r²SCAN+rVV10 run on adsorbed Ru monomer on a pseudomorphic Cu double layer on Ir(111) (remark: the added element's arrangement is assumed) finished: hcp versus fcc hollow energy difference, hcp minus fcc = -0.253 eV